{"formula": "tetragonal B3Cu2LiS6 (110) surface", "sg": "I-42d, No. 122", "case": "against: water", "xc": "r2SCAN+rVV10", "VBM depth below vacuum (semi-local functional) [eV]": 5.31, "electron affinity χ from a semilocal functional [eV]": 3.37}
{"formula": "chalcopyrite-type zinc germanium diphosphide", "xc": "r2SCAN", "donor level depth EC − ED (hydrogenic model) [meV]": 37.8, "donor Bohr radius [Å]": 15.4, "static dielectric constant for point-charge screening": 12.2}
{"formula": "trigonal BiNa6S2 (01-11) surface", "sg": "P-3m1, No. 164", "xc": "r2SCAN+rVV10", "E_vac − EF [eV]": 2.91}
{"formula": "triclinic O22Re2W5", "sg": "P-1, No. 2", "xc": "r2SCAN+U+rVV10", "magnetic moment per atom [Bohr magnetons per atom]": 0.00}
{"formula": "cubic F6GaInRb2", "sg": "Fm-3m, No. 225", "xc": "r2SCAN", "magnetic moment per atom [Bohr magnetons per atom]": 0.00}
{"formula": "tetragonal LiMnO2", "sg": "I41/amd", "case": "ion: Li, by: vacancy, directions: 3", "xc": "a search for hops corrected in HSE06 (with a learned potential, which alone relaxed some or all structures)", "activation energy for lithium migration in all three dimensions by the vacancy mechanism, calculated with HSE06 [eV]": 0.21}
{"formula": "rhombohedral Ru3Ti4", "sg": "R-3, No. 148", "xc": "r2SCAN", "bulk elastic modulus [GPa]": 206}
{"formula": "PbSiC2", "sg": "P3m1", "xc": "PBEsol", "ρ_calc [g/cm³]": 7.72, "E_hull (compound itself excluded from the hull) [meV per atom]": 983}
{"formula": "monoclinic BN4PZn2", "sg": "Pc, No. 7", "case": "hafnium at the boron position (Hf_B)", "xc": "the study of a defect (r2SCAN, against HSE06's band edges)", "ΔEf of the defect at midgap under optimal growth conditions for its formation [eV]": 2.73}
{"formula": "orthorhombic GeO5V2", "sg": "Cmcm, No. 63", "xc": "r2SCAN", "mean atomic volume [Å³ per atom]": 11.0}
{"formula": "trigonal SiC (carborundum)", "sg": "P3, No. 143", "xc": "HSE06", "theoretical VBM–CBM gap [eV]": 3.22, "experiment": "SiC (phase not stated): band gap 2.3 eV (298 K, one of two polymorphs)"}
{"formula": "trigonal C15FeSi16", "sg": "P3m1, No. 156", "xc": "r2SCAN", "ΔHf [eV/atom]": -0.10}